DFT-PBE run on Rb3GeTe3 (C2/m, #12) finished: density = 3.87 g/cm³, energy above competing phases = -46 meV/atom, cohesive energy = 2.71 eV/atom